DFT results

Q: What does r2SCAN+rVV10 give for Tb-doped polar orthorhombic HfO2 (Pca2₁) with Tb on 12.5% of cation sites and charge-compensating vacancies on 3.12% of O sites (unstressed, one Hf28Tb4O62 special quasi-random structure, single-domain, long axis labelled 1, positive 3 along the polarization relative to the fluorite parent phase) (remark: not checked against measurements)?
A: The piezoelectric charge coefficient (d33) is -1.3 pm/V, the piezoelectric charge coefficient (d31) is 2.3 pm/V, the piezoelectric charge coefficient (d32) is -3.3 pm/V, the piezoelectric charge coefficient (d15) is 4.7 pm/V, the piezoelectric charge coefficient (d24) is 8.3 pm/V and the clamped-film piezoelectric coefficient d33,f along c is -1.77 pm/V.